Calculated properties

[optB88-vdW] trigonal ordered TaMoS1.5Se2.5 in P3m1, neutral sulfur-on-molybdenum antisite defect (SMo) (site 1 of 2), 36-atom supercell, elemental reference states (remark: doubtful: it includes the strain energy of another functional's geometry): energy of formation = 5.1 eV